[TPSS] cubic pyrochlore cadmium pyroniobate: me* = 0.33 m_0
[DFT-r2SCAN] KScHf2O6 (Pmm2): me* = 2.50 m_0
[DFT (LDA)] CuBiSbCl (P3m1), under 2 GPa (remark: doubtful): me* = 0.47 m_0
[DFT-PBEsol] CaPbZr2S6 (Pmm2) (remark: doubtful): me* = 0.34 m_0